DFT results

Calculations on Ag2In2Te3S (C2) with r²SCAN+rVV10 yield a magnetic moment of 0.00 μ_B/atom. With r2SCAN, we obtain for SrAgAs (P63/mmc) a magnetic moment of 0.00 μ_B/atom. Calculations on CoPtO2 (R-3m) with r²SCAN+U yield a magnetic moment of 0.00 μ_B/atom. With r²SCAN+rVV10, we obtain for tetragonal Mo7Ta10S2 (I4/mmm) a magnetic moment of 0.00 μ_B/atom. With r2SCAN, we obtain for tetragonal IrIn2O6 (P42/mnm) a magnetic moment of 0.00 μ_B/atom. With r²SCAN+U, we obtain for FeGaV2O8 (C2/m) a magnetic moment of 0.00 μ_B/atom. Calculations on tetragonal Hf2LaBaN4 (P4mm) with r2SCAN yield a magnetic moment of 0.00 μ_B/atom. With r2SCAN, we obtain for cubic Rh7RuNb8Ge8 (F-43m) a magnetic moment of 0.00 μ_B/atom. With r²SCAN+rVV10, we obtain for Co3CuGa4 (P4/mmm) a magnetic moment of 0.00 μ_B/atom. Calculations on LaBiW2O9 (P21/c) with r2SCAN yield a magnetic moment of 0.00 μ_B/atom. With PBEsol, we obtain for Zr2Al5Ge (Cmmm) a magnetic moment of 0.00 μ_B/atom. With r2SCAN, we obtain for monoclinic MoYN3 (C2/c) a magnetic moment of 0.00 μ_B/atom. With r²SCAN+rVV10, we obtain for rhombohedral LiMg10O10HF2 (R-3m) a magnetic moment of 0.00 μ_B/atom. With PBEsol, we obtain for tetragonal AlLaSrGeO6 (P4mm) a magnetic moment of 0.00 μ_B/atom. With HSE06, we obtain for double perovskite lanthanum magnesium titanate a magnetic moment of 0.00 μ_B/atom. With r2SCAN, we obtain for monoclinic NbK5O5 (C2/c) a magnetic moment of 0.00 μ_B/atom.